DFT results

Formula  Space group  Functional  Energy of formation [eV per atom]  observed
Ca2Fe2O5  Fmmm, No. 69  r2SCAN+U  -2.43  Ca2Fe2O5 (Pnma): formation enthalpy = -2124.2 kJ/mol (298 K)